second intermediate in the aqueous cleavage of the Si-N bond of SiF3-NHSiH3 (a cluster model of silicon nitride) by water (helped by ethylenediamine), 3 further explicit waters, etchant at 1 mol/L, associative path; at this point: adduct; ωB97M-V/SMD//B3LYP-D4; Si-N Wiberg bond order (bond to the leaving group) 0.76; intrinsic atomic orbital charge on the central Si 1.93 e; intrinsic atomic orbital charge on the leaving N -1.19 e; Si-O Wiberg bond order (new bond) 0.72
third intermediate in the aqueous cleavage of the Si-N bond of Si(NH2)3-NHSi(OH)3 (a cluster model of silicon nitride) by water, 3 further explicit waters, in pure water, associative path; at this point: adduct; ωB97M-V/SMD//B3LYP-D4; Si-N Wiberg bond order (bond to the leaving group) 0.49; intrinsic atomic orbital charge on the central Si 1.75 e; intrinsic atomic orbital charge on the leaving N -0.96 e; Si-O Wiberg bond order (new bond) 0.77
transition state 2 of the aqueous Si(NHSiH3)2F-NHSiH3 + H3PO4 reaction (Si-N cleavage, silicon nitride cluster model), 3 further explicit waters, etchant at 1 mol/L, associative path; at this point: H transfer; ωB97M-V/SMD//B3LYP-D4; Si-N Wiberg bond order (bond to the leaving group) 0.73; intrinsic atomic orbital charge on the central Si 1.78 e; intrinsic atomic orbital charge on the leaving N -1.16 e
first intermediate in the aqueous cleavage of the Si-N bond of Si(NH2)3-NHSi(NH2)3 (a cluster model of silicon nitride) by acid hydrolysis with H3O⁺, 3 further explicit waters, etchant at 1 mol/L, associative path; at this point: adduct; ωB97M-V/SMD//B3LYP-D4; Si-N Wiberg bond order (bond to the leaving group) 0.74; intrinsic atomic orbital charge on the central Si 1.71 e; intrinsic atomic orbital charge on the leaving N -1.19 e; Si-O Wiberg bond order (new bond) 0.42
the sixth transition state in the aqueous cleavage of the Si-N bond of Si(NH2)3-NHSiH3 (a cluster model of silicon nitride) by acetic acid, 3 further explicit waters, etchant at 1 mol/L, associative path; at this point: Si-N breaks; ωB97M-V/SMD//B3LYP-D4; Si-N Wiberg bond order (bond to the leaving group) 0.14; intrinsic atomic orbital charge on the central Si 1.73 e; intrinsic atomic orbital charge on the leaving N -0.99 e
the sixth intermediate in the aqueous cleavage of the Si-N bond of Si(NH2)F2-NH2 (a cluster model of silicon nitride) by H3PO4, 3 further explicit waters, etchant at 1 mol/L, associative path; at this point: adduct; ωB97M-V/SMD//B3LYP-D4; Si-N Wiberg bond order (bond to the leaving group) 0.48; intrinsic atomic orbital charge on the central Si 1.89 e; intrinsic atomic orbital charge on the leaving N -0.77 e
the second transition state in the aqueous cleavage of the Si-N bond of Si(OH)3-NHSiF3 (a cluster model of silicon nitride) by HF, 3 further explicit waters, etchant at 1 mol/L, associative path; at this point: H transfer; ωB97M-V/SMD//B3LYP-D4; Si-N Wiberg bond order (bond to the leaving group) 0.47; intrinsic atomic orbital charge on the central Si 1.89 e; intrinsic atomic orbital charge on the leaving N -1.13 e
intermediate in the aqueous cleavage of the Si-N bond of Si(NH2)2(OH)-N(SiH3)2 (a cluster model of silicon nitride) by OH⁻, 3 further explicit waters, etchant at 1 mol/L, associative path; at this point: adduct; ωB97M-V/SMD//B3LYP-D4; Si-N Wiberg bond order (bond to the leaving group) 0.65; intrinsic atomic orbital charge on the central Si 1.74 e; intrinsic atomic orbital charge on the leaving N -1.32 e
second intermediate that forms as the HF2⁻ ion splits the Si–N bond of an aqueous SiF3-N(SiH3)2 cluster used to model Si3N4, 3 further explicit waters, etchant at 1 mol/L, associative path; at this point: adduct; ωB97M-V/SMD//B3LYP-D4; Si-N Wiberg bond order (bond to the leaving group) 0.59; intrinsic atomic orbital charge on the central Si 1.95 e; intrinsic atomic orbital charge on the leaving N -1.33 e
Si(NH2)3-NHSiH3 cluster model of silicon nitride at the third transition state of Si–N cleavage by NH3(aq), 3 further explicit waters, etchant at 1 mol/L, associative path; at this point: Si-N breaks and H transfer; ωB97M-V/SMD//B3LYP-D4; Si-N Wiberg bond order (bond to the leaving group) 0.32; intrinsic atomic orbital charge on the central Si 1.68 e; intrinsic atomic orbital charge on the leaving N -0.94 e
TS1 of Si(NH2)2F-NHSiH3 + H2O (silicon nitride cluster model, Si–N cleavage, NH3-assisted, aq.), 3 further explicit waters, etchant at 1 mol/L, associative path; at this point: Si-O forms and H transfer; ωB97M-V/SMD//B3LYP-D4; Si-N Wiberg bond order (bond to the leaving group) 0.77; intrinsic atomic orbital charge on the central Si 1.82 e; intrinsic atomic orbital charge on the leaving N -1.19 e; Si-O Wiberg bond order (forming bond) 0.17
first intermediate formed when aqueous H2SO4 cleaves the Si-N bond of the silicon nitride model cluster Si(NHSiH3)2(OH)-NHSiH3, 3 further explicit waters, etchant at 1 mol/L, its parts already together, associative path; at this point: adduct; ωB97M-V/SMD//B3LYP-D4; Si-N Wiberg bond order (bond to the leaving group) 0.70; intrinsic atomic orbital charge on the central Si 1.74 e; intrinsic atomic orbital charge on the leaving N -1.14 e
first transition state for cleavage of the Si-N bond in the silicon nitride cluster model Si(OH)3-NH2 by aqueous H2PO4⁻, 3 further explicit waters, etchant at 1 mol/L, associative path; at this point: Si-O forms; ωB97M-V/SMD//B3LYP-D4; Si-N Wiberg bond order (bond to the leaving group) 0.50; intrinsic atomic orbital charge on the central Si 1.89 e; intrinsic atomic orbital charge on the leaving N -0.78 e; Si-O Wiberg bond order (forming bond) 0.13
the first transition state in the aqueous cleavage of the Si-N bond of Si(CH3)(NH2)2-NHSiH3 (a cluster model of SiCN) by HF, 3 further explicit waters, etchant at 1 mol/L, associative path; at this point: Si-O forms; ωB97M-V/SMD//B3LYP-D4; Si-N Wiberg bond order (bond to the leaving group) 0.80; intrinsic atomic orbital charge on the central Si 1.67 e; intrinsic atomic orbital charge on the leaving N -1.18 e; Si-O Wiberg bond order (forming bond) 0.17
first transition state in the aqueous cleavage of the Si-N bond of Si(NH2)3-NHSiH3 (a cluster model of silicon nitride) by acetic acid, 3 further explicit waters, etchant at 1 mol/L, associative path; at this point: Si-O forms and H transfer; ωB97M-V/SMD//B3LYP-D4; Si-N Wiberg bond order (bond to the leaving group) 0.78; intrinsic atomic orbital charge on the central Si 1.74 e; intrinsic atomic orbital charge on the leaving N -1.19 e; Si-O Wiberg bond order (forming bond) 0.18
first transition state in the aqueous cleavage of the Si-N bond of Si(OSi(OH)3)(OH)2-NHSiH3 (a cluster model of nitride with silica on it) by water (helped by H3PO4), 3 further explicit waters, etchant at 1 mol/L, associative path; at this point: Si-O forms; ωB97M-V/SMD//B3LYP-D4; Si-N Wiberg bond order (bond to the leaving group) 0.53; intrinsic atomic orbital charge on the central Si 1.89 e; intrinsic atomic orbital charge on the leaving N -0.95 e; Si-O Wiberg bond order (forming bond) 0.18
third transition state in the aqueous cleavage of the Si-N bond of SiF3-N(SiH3)2 (a cluster model of silicon nitride) by water (helped by F⁻), 3 further explicit waters, etchant at 1 mol/L, associative path; at this point: 2 H transfers; ωB97M-V/SMD//B3LYP-D4; Si-N Wiberg bond order (bond to the leaving group) 0.57; intrinsic atomic orbital charge on the central Si 1.91 e; intrinsic atomic orbital charge on the leaving N -1.33 e
third transition state in the aqueous cleavage of the Si-N bond of Si(NHSiH3)2F-NHSiH3 (a cluster model of silicon nitride) by water (helped by H2PO4⁻), 3 further explicit waters, etchant at 1 mol/L, associative path; at this point: H transfer; ωB97M-V/SMD//B3LYP-D4; Si-N Wiberg bond order (bond to the leaving group) 0.72; intrinsic atomic orbital charge on the central Si 1.76 e; intrinsic atomic orbital charge on the leaving N -1.14 e
transition state 2 of the aqueous SiF3-NHSiH3 + HF reaction (Si-N cleavage, silicon nitride cluster model), 3 further explicit waters, etchant at 1 mol/L, associative path; at this point: 2 H transfers; ωB97M-V/SMD//B3LYP-D4; Si-N Wiberg bond order (bond to the leaving group) 0.63; intrinsic atomic orbital charge on the central Si 2.03 e; intrinsic atomic orbital charge on the leaving N -1.09 e
the first intermediate in the aqueous cleavage of the Si-N bond of Si(NH2)3-NHSi(CH3)3 (a cluster model of SiCN) by F⁻, 3 further explicit waters, etchant at 1 mol/L, associative path; at this point: adduct; ωB97M-V/SMD//B3LYP-D4; Si-N Wiberg bond order (bond to the leaving group) 0.73; intrinsic atomic orbital charge on the central Si 1.73 e; intrinsic atomic orbital charge on the leaving N -1.16 e; Si-F Wiberg bond order (new bond) 0.42
second transition state in the aqueous cleavage of the Si-N bond of Si(OH)2F-NHSiH3 (a cluster model of silicon nitride) by acid hydrolysis with H3O⁺, 3 further explicit waters, etchant at 1 mol/L, associative path; at this point: H transfer; ωB97M-V/SMD//B3LYP-D4; Si-N Wiberg bond order (bond to the leaving group) 0.43; intrinsic atomic orbital charge on the central Si 1.92 e; intrinsic atomic orbital charge on the leaving N -0.94 e
the third transition state in the aqueous cleavage of the Si-N bond of Si(NH2)2(OH)-NHSiH3 (a cluster model of silicon nitride) by water (helped by HF), 3 further explicit waters, etchant at 1 mol/L, associative path; at this point: 2 H transfers; ωB97M-V/SMD//B3LYP-D4; Si-N Wiberg bond order (bond to the leaving group) 0.58; intrinsic atomic orbital charge on the central Si 1.77 e; intrinsic atomic orbital charge on the leaving N -1.08 e
second intermediate in the aqueous cleavage of the Si-N bond of Si(OH)-NH at a corner of the cage Si4(NH)6, whose other corners bear H (a cluster model of silicon nitride) by water (helped by H3PO4), 3 further explicit waters, etchant at 1 mol/L, associative path; at this point: adduct; ωB97M-V/SMD//B3LYP-D4; Si-N Wiberg bond order (bond to the leaving group) 0.56; intrinsic atomic orbital charge on the central Si 1.78 e; intrinsic atomic orbital charge on the leaving N -0.98 e
the second transition state in the aqueous cleavage of the Si-N bond of Si(OH)2-NH in the ring Si(OH)2NH(SiH2NH) (a cluster model of silicon nitride) by OH⁻, 3 further explicit waters, etchant at 1 mol/L, associative path; at this point: Si-N breaks and 2 H transfers; ωB97M-V/SMD//B3LYP-D4; Si-N Wiberg bond order (bond to the leaving group) 0.43; intrinsic atomic orbital charge on the central Si 1.79 e; intrinsic atomic orbital charge on the leaving N -1.11 e